DFT results

Formula; Space group; Method; Theoretical band gap [eV]; observed
trigonal SrCl2 (strontium chloride); P-3m1; vdW-DF3-opt2; 4.87; SrCl2 (Fm-3m): band gap = 7.5 eV
orthorhombic Pb2BrCl3; Pmc21; DD-RSH-CAM with spin-orbit coupling; 4.43; -
orthorhombic NaLaO2 (sodium lanthanum oxide); Pnma; DFT-HSE06; 5.34; -
tetragonal Cu2ZnTiS4; I-4; DFT-HSE06; 1.81; -
triclinic Rb34Sr7S24; P1; DFT-r2SCAN; 2.55; -
hexagonal UCuSn; P63/mmc; DFT-PBE; 0.00; band gap = 0 eV (CaIn2 type, a metal, no gap)
BaSrScNbO6; P42/m; DFT-HSE06; 4.37; -
ScCm3O6; P21/c; DFT-HSE06; 4.64; -
monoclinic Li4ZrTiN4; P2; DFT-HSE06; 2.59; -
cubic Cs2CdTcCl6; Fm-3m; r²SCAN+rVV10; 1.16; -
tetragonal CaMnZnGe2; I-4m2; DFT-r2SCAN; 0.00; -
monoclinic BaGe2S4; C2; DFT-r2SCAN; 1.99; -